DFT results

[r²SCAN+rVV10] Al (111) (Fm-3m) grown on ZnS (0001)A (P63mc) [4H polytype] (remark: this method failed a lab check: work of separation): work of separation = 1.04 J/m^2
[r²SCAN+rVV10] 1L-SnSe2/1L-HfNBr: E_bind = 13.0 meV Å⁻², van der Waals gap = 3.57 Å, interfacial dipole step ΔV = 0.0542 eV
[r²SCAN+rVV10] BP (110) (F-43m) grown on KPrTe2 (10-14) (R-3m): work of separation = 0.757 J/m^2, minimum atom–atom distance between film and substrate = 2.40 Å, interface dipole barrier = 1.19 eV
[r²SCAN+rVV10] Fm-3m SrO(100) on F-43m AlAs(110), fit 2: work of separation = 0.705 J/m^2, minimum atom–atom distance between film and substrate = 1.76 Å, interface dipole barrier = -2.23 eV